Simulation summary

## CoAl7Pd4 [No. 38], middle pair
r²SCAN results
minimum Co–Co separation: 4.111 Å

## CoAl13Nb12 [No. 10], far pair
r²SCAN results
minimum Co–Co separation: 5.162 Å

## Co2S25 [No. 1], far pair
rVV10 results
minimum Co–Co separation: 4.113 Å

## Ir8Al7Co [Fd-3m], far pair
r²SCAN results
minimum Co–Co separation: 5.175 Å

## Pt5CoSc3La6 [No. 65], close pair
r²SCAN results
minimum Co–Co separation: 3.254 Å

## CoCr7 [No. 229], far pair
r²SCAN results
remark: doubtful
minimum Co–Co separation: 5.065 Å